[r2SCAN-D4//rev-vdW-DF2] solid Os(C5H4Br)(C5H5) (C5H4Br has SMILES Brc1ccc[cH-]1), hypothetical molecular crystal, P21/m, primitive cell containing 2 f.u., structure prototype: the Ru analog (remark: the same calculation in rev-vdW-DF2 missed its lab check on differences between like compounds): energy of sublimation in the static-lattice approximation = 91.5 kJ/mol, sublimation enthalpy ΔH_sub at 298 K = 86.1 kJ/mol, static sublimation energy (D4 dispersion term only) = 56.5 kJ/mol
[rev-vdW-DF2] solid Pb(C4H10NS)2 (C4H10NS has SMILES CN(C)CC[S-]), molecular crystal, space group P212121, 4 formula units per primitive cell, an ordered model of a disordered crystal (remark: this method missed its lab check on differences between like compounds; this functional's sublimation energies depend on the pseudopotentials): energy of sublimation in the static-lattice approximation = 128.8 kJ/mol, sublimation enthalpy ΔH_sub at 298 K = 125.2 kJ/mol, crystal dissociation energy into unrelaxed monomers = 136.3 kJ/mol, negative of the monomer deformation energy in the crystal (−E_def) = -7.5 kJ/mol
[PBE0-D4//rev-vdW-DF2] solid Al(hmds)2(C7H13N)H (C7H13N has SMILES C1CN2CCC1CC2), hypothetical molecular crystal, P-1, primitive cell containing 2 f.u., structure prototype: the Ga analog (remark: the same calculation in rev-vdW-DF2 missed its lab check on differences between like compounds): energy of sublimation in the static-lattice approximation = 125.9 kJ/mol, sublimation enthalpy ΔH_sub at 298 K = 123.4 kJ/mol, static sublimation energy (D4 dispersion term only) = 137.9 kJ/mol
[r2SCAN-D4//rev-vdW-DF2] sublimation Hf2(C8H20N2Si)4(s) → Hf2(C8H20N2Si)4(g) (C8H20N2Si has SMILES CC(C)[N-][Si](C)(C)[N-]C(C)C), hypothetical molecular crystal, P21/c, primitive cell containing 4 f.u., structure prototype: the Zr analog (remark: the same calculation in rev-vdW-DF2 missed its lab check on differences between like compounds): energy of sublimation in the static-lattice approximation = 163.7 kJ/mol, sublimation enthalpy at 298 K, estimated as the static lattice energy magnitude minus 2RT = 158.7 kJ/mol, static sublimation energy (D4 dispersion term only) = 128.1 kJ/mol
[r2SCAN+rVV10//rev-vdW-DF2] solid CuTi2(OiPr)9Cl, molecular crystal, space group P-1, Z = 2 in the primitive cell (remark: the same calculation in rev-vdW-DF2 missed its lab check on differences between like compounds): energy of sublimation in the static-lattice approximation = 176.3 kJ/mol, sublimation enthalpy at 298 K, estimated as the static lattice energy magnitude minus 2RT = 171.3 kJ/mol
[r2SCAN-D4//rev-vdW-DF2] solid Al(hfac)(Me)2, hypothetical molecular crystal isostructural with the In analogue, space group I41/a, 8 f.u. per primitive cell, ordered approximation to a disordered crystal (remark: the same calculation in rev-vdW-DF2 missed its lab check on differences between like compounds): energy of sublimation in the static-lattice approximation = 61.6 kJ/mol, sublimation enthalpy at 298 K, estimated as the static lattice energy magnitude minus 2RT = 56.7 kJ/mol, static sublimation energy (D4 dispersion term only) = 40.7 kJ/mol
[PBE0-D4//rev-vdW-DF2] formation of one gas-phase Zn2Br4 molecule from 2 formula units of solid ZnBr2, extended framework, space group I41/acd, primitive cell containing 16 formula units (remark: the same calculation in rev-vdW-DF2 missed its lab check on differences between like compounds): energy of sublimation in the static-lattice approximation = 206.6 kJ/mol, sublimation enthalpy ΔH_sub at 298 K = 201.7 kJ/mol
[rev-vdW-DF2] solid Yb(C12H26N5)(C5H5)2 (C12H26N5 has SMILES CC(C)N=C(N=C(N(C)C)N(C)C)[N-]C(C)C), molecular crystal, space group P-1, Z = 2 in the primitive cell (remark: this method missed its lab check on differences between like compounds; this functional's sublimation energies depend on the pseudopotentials): energy of sublimation in the static-lattice approximation = 149.0 kJ/mol, sublimation enthalpy at 298 K, estimated as the static lattice energy magnitude minus 2RT = 144.0 kJ/mol, crystal dissociation energy into unrelaxed monomers = 163.3 kJ/mol, negative of the monomer deformation energy in the crystal (−E_def) = -14.3 kJ/mol
[r2SCAN-D4//rev-vdW-DF2] the sublimation Al2(C9H14N2)2(Me)2(s) → Al2(C9H14N2)2(Me)2(g) (C9H14N2 has SMILES CC(C)(C)[N-]Cc1ccc[n-]1), molecular crystal, space group P21/c, 4 formula units per primitive cell (remark: the same calculation in rev-vdW-DF2 missed its lab check on differences between like compounds): energy of sublimation in the static-lattice approximation = 129.4 kJ/mol, sublimation enthalpy at 298 K, estimated as the static lattice energy magnitude minus 2RT = 124.5 kJ/mol, static sublimation energy (D4 dispersion term only) = 86.7 kJ/mol
[r2SCAN-D4//rev-vdW-DF2] solid Ga(C8H11N2)2(Me) (C8H11N2 has SMILES CC(C)N=Cc1ccc[n-]1), molecular crystal, space group P21/c, 8 formula units per primitive cell, hypothetical packing copied from the Al analogue (remark: the same calculation in rev-vdW-DF2 missed its lab check on differences between like compounds): energy of sublimation in the static-lattice approximation = 127.1 kJ/mol, sublimation enthalpy at 298 K, estimated as the static lattice energy magnitude minus 2RT = 122.1 kJ/mol, static sublimation energy (D4 dispersion term only) = 79.6 kJ/mol
[rev-vdW-DF2] solid Re(Et)O3, molecular crystal, space group P21/c, 4 formula units per primitive cell (remark: this method missed its lab check on differences between like compounds; this functional's sublimation energies depend on the pseudopotentials): energy of sublimation in the static-lattice approximation = 69.6 kJ/mol, sublimation enthalpy ΔH_sub at 298 K = 65.3 kJ/mol, crystal dissociation energy into unrelaxed monomers = 70.3 kJ/mol, negative of the monomer deformation energy in the crystal (−E_def) = -0.7 kJ/mol
[r2SCAN-D4//rev-vdW-DF2] solid Cr(py)(CO)3, molecular crystal, space group P21/c, Z = 4 in the primitive cell (remark: the same calculation in rev-vdW-DF2 missed its lab check on differences between like compounds): energy of sublimation in the static-lattice approximation = 100.1 kJ/mol, sublimation enthalpy ΔH_sub at 298 K = 93.7 kJ/mol, static sublimation energy (D4 dispersion term only) = 48.6 kJ/mol
[r2SCAN-D4//rev-vdW-DF2] the sublimation Yb2(C5H5)4(NH2)2(s) → Yb2(C5H5)4(NH2)2(g), molecular crystal, space group I222 (remark: the same calculation in rev-vdW-DF2 missed its lab check on differences between like compounds): energy of sublimation in the static-lattice approximation = 134.9 kJ/mol, sublimation enthalpy ΔH_sub at 298 K = 128.7 kJ/mol, static sublimation energy (D4 dispersion term only) = 80.2 kJ/mol
[rev-vdW-DF2] solid Cr(C6H9)(C5H5)(CO)2 (C6H9 has SMILES C1=CCCC[CH-]1), molecular crystal, space group P21/c, Z = 4 in the primitive cell (remark: this method missed its lab check on differences between like compounds; this functional's sublimation energies depend on the pseudopotentials): energy of sublimation in the static-lattice approximation = 105.9 kJ/mol, sublimation enthalpy ΔH_sub at 298 K = 100.6 kJ/mol, crystal dissociation energy into unrelaxed monomers = 107.5 kJ/mol, negative of the monomer deformation energy in the crystal (−E_def) = -1.6 kJ/mol
[r2SCAN-D4//rev-vdW-DF2] solid Sn(C10H20NO3)(OtBu) (C10H20NO3 has SMILES CC(C)([O-])CN(CC[O-])CC(C)(C)[O-]), molecular crystal, space group P21/c, Z = 8 in the primitive cell (remark: the same calculation in rev-vdW-DF2 missed its lab check on differences between like compounds): energy of sublimation in the static-lattice approximation = 118.1 kJ/mol, sublimation enthalpy at 298 K, estimated as the static lattice energy magnitude minus 2RT = 113.1 kJ/mol, static sublimation energy (D4 dispersion term only) = 68.1 kJ/mol
[r2SCAN+rVV10//rev-vdW-DF2] solid Cr(C17H23)2 (C17H23 has SMILES CC(C)(C)c1c[c-](C(C)(C)C)c2ccccc12), molecular crystal, space group P21/c, Z = 4 in the primitive cell (remark: the same calculation in rev-vdW-DF2 missed its lab check on differences between like compounds): energy of sublimation in the static-lattice approximation = 163.3 kJ/mol, sublimation enthalpy at 298 K, estimated as the static lattice energy magnitude minus 2RT = 158.4 kJ/mol
[PBE0-D4//rev-vdW-DF2] sublimation Mn2(C7H12N3)2(C5H5)2(s) → Mn2(C7H12N3)2(C5H5)2(g) (C7H12N3 has SMILES C1CN=C2[N-]CCCN2C1), molecular solid, P-1, 1 f.u. per primitive cell (remark: the same calculation in rev-vdW-DF2 missed its lab check on differences between like compounds; the crystal's bond lengths may be wrong, to judge by measurements): energy of sublimation in the static-lattice approximation = 167.7 kJ/mol, sublimation enthalpy ΔH_sub at 298 K = 161.8 kJ/mol, static sublimation energy (D4 dispersion term only) = 165.3 kJ/mol